First-principles data

* M'-yttrium tantalate (P2/c, #13), at T = 300 K: r²SCAN phononic part of the thermal conductivity for heat flow along the crystallographic a axis 7.1 W/(m·K), κ_L,b 4.7 W/(m·K), lattice thermal conductivity along the c axis 7.7 W/(m·K)
* NASICON-type TlZr₂(PO₄)₃: r²SCAN square root of the c-axis mean-square displacement (MSD) of O at 298 K 0.113 Å, root mean square atomic displacement (O, ⊥ c, 298 K) 0.119 Å
* half-Heusler lithium zinc arsenide (F4̄3m, #216): r²SCAN powder SHG coefficient 93.7 pm/V, max. d_SHG (all polarizations parallel) 128 pm/V, refractive index 3.198, Miller coefficient 0.119 pm/V
* Gd₃ZnAlS₇ (P6₃, #173): r²SCAN and HSE06 frequency of the most intense IR-active phonon 237 1/cm, intensity of the strongest infrared line 1021 km/mol, infrared intensity sum 5417 km/mol, frequency of the highest polar LO mode 485 1/cm